First-principles data

| Compound | Space group | System | Method | Remark | Principal ⁷⁵As hyperfine value (smallest in size) [MHz] | Principal ⁷⁵As hyperfine value (middle in size) [MHz] | Principal ⁷⁵As hyperfine value (largest in size) [MHz] |
|---|---|---|---|---|---|---|---|
| gallium(III) arsenide | - | Ir interstitial (Ir_i), charge +2, spin 1/2, about Cs symmetry, nucleus: As with 1 Ir at 2.42 Å and 3 Ga at 2.47 to 2.51 Å, 2.42 Å from the atom with the most spin, mean of 2 alike | HSE06 | rough, as it's sensitive to the k-mesh; the isotropic part lacks core polarization; in a test radical the isotropic part was over 25% off the all-electron value | -1.26 | -11.3 | 39.7 |
| wurtzite GaN | P63mc | As on N's site next to Fe on Ga's site, charge +1, spin 2, about C3v symmetry, nucleus: As with 1 Fe at 2.30 Å and 3 Ga at 2.32 Å, part of the defect, 2.3 Å from the atom with the most spin | HSE06 | may be spin-contaminated; the isotropic part lacks core polarization; in a test radical the isotropic part was over 25% off the all-electron value | -33.1 | 48.5 | 48.5 |